crystal; case; theory; remark; ²H quadrupole coupling C_Q (eQV_zz/h) [MHz]; quadrupolar asymmetry parameter η_Q
amorphous InGaZnO4 quenched at 3 K/ps; "H atom (neighbours Zn at 1.72 Å (which has 4 O), In at 1.96 Å (5 O); nearest O at 2.58 and 2.58 Å) at an O vacancy with one H 4.4 Å away (charge +1; as H on metal; the missing O was bonded to 2 Ga and 1 Zn; the metals nearest to the vacant site are Ga at 1.8 Å, Ga at 2.0 Å, Zn at 2.7 Å, Zn at 2.9 Å and Zn at 3.2 Å)"; HSE06 on r2SCAN geometries; "such values missed their lab check, which had only other elements; a learned potential made the glass"; 0.037; 0.62
amorphous In-Ga-Zn oxide (In:Ga:Zn = 3:2:1); "H atom (of a hydroxyl; nearest O at 0.976 and 1.80 Å; its O has In at 2.12 Å (which has 6 O), In at 2.26 Å (6 O)) at interstitial H (charge +1; as a hydroxyl; nearest metals Ga at 2.5 Å, In at 2.6 Å, In at 2.7 Å, In at 2.8 Å and In at 2.8 Å)"; LAK on r2SCAN geometries; "such values missed their lab check, which had only other elements; a learned potential made the glass"; 0.252; 0.01
amorphous mixed oxide of indium, gallium and zinc in the atomic proportions 2:3:1; "H atom (neighbours Zn at 1.64 Å (which has 3 O), Zn at 1.66 Å (3 O); nearest O at 2.48 and 2.77 Å) at an O vacancy holding one H (charge -1; as H on metal; the missing O was bonded to 1 In, 1 Ga and 2 Zn; nearest metals Zn at 1.8 Å, Zn at 1.9 Å, Ga at 2.1 Å, In at 2.4 Å and In at 3.4 Å)"; LAK on r2SCAN geometries; "such values missed their lab check, which had only other elements; a learned potential made the glass; metals trap two of the electrons, and in HSE06 such forms are almost never as stable as charge +1; the sign means little, as η is near 1"; -0.045; 0.87